Calculations on a two-dimensional crystal of ZrS2Br2 [P-1] (thickness of 4 layers) with r2SCAN+D3(BJ) yield a mean electron effective mass of 3.33 m_e. Calculations on a two-dimensional crystal of TiSnPtSe6 [P312] (layer count 1) with r2SCAN meta-GGA yield a mean electron effective mass of 0.71 m_e.